First-principles data

Calculations on the reaction O-AlCl2* + H2O → O-AlCl(OH)* + HCl (co-reactant's ligand exchange; following O-H* + AlCl3 → O-AlCl2* + HCl; the grafted Al is bonded to one O and one OH of the surface) on hydroxylated hexagonal-phase La₂O₃ (0001) (OH coverage = 10.0 nm⁻²) (1.20 nm² cell) with r2SCAN+rVV10 yield a zero-point correction to the adsorption energy before reaction of 0.08 eV. Calculations on the reaction Ta(NMe2)5 → Ta(NMe2)4* + NMe2* (dissociative adsorption) on clean (100) surface of TiN (1.16 nm² cell) with r2SCAN+rVV10 yield a zero-point correction to the adsorption energy before reaction of -0.04 eV. Calculations on the etch step *YF2 + HCl(g) → *YF2-Cl + H (on 1 O) (HCl splitting its H-Cl bond) on fluorinated C-type Y₂O₃(111), 9.3 F per nm² (at a site with one Y that starts bonded to O at 2.20, O at 2.22, O at 2.28, O at 2.33, F at 2.29 and F at 2.38 Å, 1.94 nm² cell) with r2SCAN+rVV10 (remark: the surface has many forms, and lower ones may exist) yield a zero-point correction to the adsorption energy before reaction of 0.05 eV and a zero-point correction to the reaction energy (from the separated reactants to the product) of 0.14 eV. With r2SCAN+rVV10, we obtain for the reaction O-H* + SiCl4 → O-SiCl3* + HCl (first ligand exchange) on hydroxylated In₂O₃(111) (bixbyite) with 3.4 μ-OH per nm² (1.78 nm² cell) (remark: includes a rearrangement of the surface) a zero-point correction to the adsorption energy before reaction of 0.04 eV.